Simulation summary

formula & method & Ni z-coordinate relative to the top atoms of the clean slab (positive towards vacuum) [angstrom] & off-centre displacement of the nickel atom [angstrom] & distance between Ni and the closest Mo atom [angstrom] & q_Bader(Ni) [e] & maximum host-atom displacement Δr_max [angstrom] \\
\hline
Ni substituting for one Mo atom at a depth of 0.7 Å in Mo(111) & rev-vdW-DF2 & -1.04 & 0.31 & 2.43 & -0.58 & 0.11 \\